Simulation summary

HISS predicts that oxygen interstitial in melt-quenched amorphous InGaZnO4 (270 K/ps) (at a site where it rests at charge 0 as a peroxide ion, with O bonded to Ga at 1.84 Å, Zn at 2.01 Å, and O bonded to In at 2.13 Å) (remark: a learned potential made the glass; not checked against measurements, and a related check on crystals missed; one site in one model) has a (0/2−) charge transition level below the CBM of 1.42 eV and a (0/2−) charge transition level above the VBM of 1.77 eV.